- clean Ir(111) surface, surface Ir atom (bonded to 9 Ir, and to C and Co of the adsorbate; 0.1 Å above the adsorbate-free surface's top heavy atom) beside the adsorbed product of the step CCTBA → CO* + C11H10Co2O5* (CCTBA dissociates at its Co-C bond), 0.98 nm⁻² coverage: PBEsol ΔSCF on r2SCAN+rVV10 geometries (remark: its lab check passed, but had no case like this; the product may have lower forms) binding energy of the Ir 4f7/2 photoemission line (zero at the Fermi level, calibrated using one measured line) 60.41 eV, binding energy offset of the iridium 4f7/2 photoemission peak from the substrate's own peak -0.40 eV